Computed values

| Compound | Symmetry | Case | Functional | Volume per atom [Å³ per atom] |
|---|---|---|---|---|
| HfNbCN | R3m | -3% uniaxial strain along [1-100] | LDA | 10.9 |